Computed values

compound, symmetry, functional, result
Sc₆As₅Se, #12, r2SCAN meta-GGA, calculated energy gap 0.00 eV
Al₂BiAs, #115, r2SCAN+rVV10, B_0 59 GPa